First-principles data

Zr5C4 (space group R-3m), (0001) surface by r²SCAN -> work function φ 3.66 eV
La3PtGe3 (space group Imm2) by r²SCAN -> bulk modulus 72 GPa
monoclinic In₂SeS₂ (space group Cc, no. 9) by DD-r²SCANH with spin-orbit coupling -> theoretical VBM–CBM gap 2.59 eV
tetragonal GaCrSbO₆ (space group P4₂nm, no. 102) by r²SCAN+U -> crystallographic density Dx 6.07 g/cm³, formation energy ΔEcp relative to the most competing phases 27 meV atom⁻¹
ZnNi4O5 (space group C2/m) by r²SCAN+U -> E_f -1.30 eV atom⁻¹
tetragonal NbV₃O₁₀ (niobium vanadium oxide) (space group P4̄m2, no. 115) by HSE06 -> theoretical min. direct gap 2.61 eV
rhombohedral Hf-Mn-Ir compound Hf₂Mn₃Ir (space group R3̄m, no. 166), (0001) slab by RPBE -> RPBE adsorption energy of H -0.76 eV, RPBE adsorption energy of S -2.795 eV, RPBE adsorption energy of H relative to that of S 2.04 eV
orthorhombic BaPbO₃ (barium lead oxide) (space group Imma, no. 74) by r²SCAN+rVV10 -> magnetization M 0.00 Bohr magnetons per atom
tetragonal RbBa₄Sb₃O (space group I4/mcm, no. 140) by G0W0@r²SCAN (with r²SCAN's spin-orbit coupling added) -> theoretical minimum direct band gap (G0W0+SOC) 2.03 eV, theoretical Eg,dir − Eg (G0W0+SOC) 0.09 eV
orthorhombic CoHf₆N₄ (cobalt hafnium nitride) (space group Cmcm, no. 63) by r²SCAN -> V/N 13.3 Å3/atom
tetragonal Sr₃SiO₅ (space group I4/mcm, no. 140) by r²SCAN -> magnetization M 0.00 Bohr magnetons per atom
monoclinic Tl₈ZrTi₇W₈O₄₀F₈ (space group Cm, no. 8), (100) slab by r²SCAN (remark: perhaps lowered by a distortion) -> surface energy σ 0.77 J m-2
monoclinic Tb₂Er₃Ge₄ (terbium erbium germanide) (space group P2₁/c, no. 14) by r²SCAN -> E_f -1.01 eV atom⁻¹
rhombohedral La-Zn-Al compound La₂Zn₁₂Al₅ (space group R3̄m, no. 166), (112̄0) slab by r²SCAN -> surface energy σ 0.92 J m-2
orthorhombic LaGaOSe₂ (space group Pca2₁, no. 29) by r²SCAN -> V/N 22.1 Å3/atom
trigonal Sc-Pd-In compound ScPd₂In₂ (space group P3̄m1, no. 164), neutral Sc monovacancy, Sc-rich conditions by r²SCAN -> ΔEf 2.84 eV
monoclinic Er-Zn-Ga compound Er₃Zn₇Ga₄ (space group C2/m, no. 12), (010) slab by r²SCAN -> work function φ 4.26 eV
monoclinic Ba₇PbW₁₆O₄₈ (barium lead tungsten oxide) (space group C2/m, no. 12) by r²SCAN+U -> V/N 15.5 Å3/atom
SrMg2Sb2 (space group P-3m1) by the study of doping limits (r²SCAN, against HSE06's band edges) -> n-type pinning energy below the CBM -0.34 eV, p-type doping limit above the VBM -0.29 eV
orthorhombic Ti-Cu-Zn compound TiCu₃Zn (space group Pnma, no. 62) by r²SCAN -> crystallographic density Dx 7.92 g/cm³, formation energy ΔEcp relative to the most competing phases 30 meV atom⁻¹, cohesion energy 3.69 eV atom⁻¹, density of states at the Fermi level 0.33 per eV per atom
monoclinic Zr₂TaC₂ (zirconium tantalum carbide) (space group C2/c, no. 15), (101̄) slab by RPBE -> RPBE Ead(CO) -3.27 eV
Hf3Cu4Si2 (space group P-62m) by PBEsol -> crystallographic density Dx 10.60 g/cm³, formation energy ΔEcp relative to the most competing phases -23 meV atom⁻¹, density of states at the Fermi level 0.35 per eV per atom
rock-salt TiC (space group Fm-3m), no spin by r²SCAN -> E_f -0.98 eV atom⁻¹; vs experiment: TiC (NaCl type, Fm-3m): formation enthalpy -184.1 kJ/mol (298 K)
UReB3 (space group P63/mmc) by r²SCAN -> E_f -0.58 eV atom⁻¹